Q: What does DFT (r2SCAN) give for Sr2YTaO6 [P21/c]?
A: The r2SCAN Boltzmann-transport lattice thermal conductivity κ_l along the best-conducting direction at 300 K is 3.34 W/m-K.

Task: estimate the ensemble Monte Carlo (on r2SCAN's valleys corrected by HSE06, with an input set by hand) result for rhombohedral YInSe₃ [R3m] (bands: hse06, direction: fastest, kelvin: 300, field: 100, length: 50, height: 0.3) (remark: with an input chosen by hand).
Answer: electron ⟨v⟩ over the first 50 nm travelled at F = 100 kV/cm 1.27 10⁷ cm/s and μ_e along the field (Monte Carlo) 340 cm²/Vs

Q: What does r2SCAN+U give for tetragonal Mg₂VO₃ [I4/mmm]?
A: The bulk modulus K is 174 GPa.

Task: estimate the r2SCAN, with independent particles result for tetragonal ordered SrZr₀.₂₅Ti₀.₇₅O₃ [I4mm] (gap: own).
Answer: highest principal refractive index n_max (λ → ∞) 2.26 and Wemple–DiDomenico oscillator energy 6.2 eV

Task: estimate the a photodiode's simulation (drift-diffusion, with HSE06's gap and AMSET on r2SCAN's bands) result for Cu2InGaTe4 [I-4].
Answer: photodiode cut-off frequency 9.76 GHz, bandwidth-efficiency product 9.76 GHz, photodiode saturation current density 1411.9 A/cm² and QE (λ = 355 nm) 100 %

Q: What does DFT (r2SCAN) give for tetragonal LiBeAs [P4/nmm]?
A: The EPC constant λ at a p-type doping level of 0.1 holes/atom (r2SCAN) is 0.45, the ω_log (r2SCAN, 0.1 holes/atom) is 26.8 meV, the superconducting T_c from an anisotropic r2SCAN calculation at a hole concentration of 0.1 per atom is 2.1 K and the r2SCAN T_c for p-type doping of 0.1 holes per atom is 2.0 K.

Q: What does DFT (r2SCAN) give for BaMg5Au2 [Immm]?
A: The shear modulus is 20 GPa and the Young's modulus E is 52 GPa.

Q: What does DFT (r2SCAN) give for tetragonal Nb₄CoSi [I422]?
A: The crystallographic density D_x is 7.98 g/cm3, the cohesive energy is 6.24 eV atom⁻¹ and the electronic DOS g(E_F) is 0.95 per eV per atom.

Q: What does r2SCAN+U, with HSE06's ε∞ give for LuVO3 [Pnma]?
A: The wavenumber of the highest vibrational mode at the Brillouin zone center with TO–LO splitting is 717 cm-1 and the static birefringence Δn(0) is 1.03.

Q: What does DFT (r2SCAN) give for the (201) surface of orthorhombic Ca₃Ga₄O₉ [Cmm2]?
A: The specific surface energy is 1.4 J/m2.

Task: estimate the DFT (r2SCAN) result for rhombohedral CuGeAsSe [R3m].
Answer: Λ_50 at 300 K (phonon BTE, r2SCAN) 126.4 nm and four-phonon contribution to the total scattering rate of heat-carrying phonons at 300 K (r2SCAN) 12.9 %

Q: What does DFT (r2SCAN) give for chalcopyrite CdSiAs2 [I-42d]?
A: The total (electronic + ionic) dielectric constant is 14.

Task: estimate the r2SCAN's bands fitted to HSE06's (with spin-orbit coupling) result for sulvanite Cu₃NbTe₄.
Answer: HSE06+SOC band gap of the bands used 1.41 eV

Task: estimate the r2SCAN+D4, with independent particles result for Sb4SeS2 [R-3m].
Answer: k_film(248 nm) 2.62 and thin-film refractive index (n) at λ = 248 nm 1.21

Q: What does DFT (r2SCAN) give for PbAs2O6 [P-31m]?
A: The crystallographic density D_x is 6.57 g/cm3, the E_hull (compound itself excluded from the hull) is -67 meV atom⁻¹ and the cohesive energy is 4.24 eV atom⁻¹.
Experimentally, PbAs2O6 (P-31m) has a density of 6.42 g/cm³ (288 K).

Task: estimate the DFT (r2SCAN) result for tetragonal ScNi₂Si₂ [I4/mmm].
Answer: r.m.s. velocity on the Fermi surface 4.51 10⁵ m/s, plasma frequency along the a axis 4.45 eV, plasma energy along the b direction 4.45 eV and ω_p,c 6.26 eV